Computed values

crystal  system  functional  remark  quadrupole coupling C_Q of ⁷¹Ga [MHz]  field-gradient asymmetry η
amorphous InGaZnO4 of low density (5.24 g/cm³)  Ga atom (with a share of the trapped electrons; neighbours O at 1.90, 1.90 and 1.93 Å; nearest metal Ga at 2.44 Å; 1.62 Å from the defect) at an O vacancy (charge 0; the missing O was bonded to 2 Ga and 1 Zn; nearest metals Ga at 1.5 Å, Ga at 1.6 Å, Zn at 1.9 Å, Zn at 3.1 Å and Ga at 3.7 Å)  DFT (r2SCAN)  such values missed their lab check; a learned potential made the glass; the sign means little, as η is near 1  10.3  0.97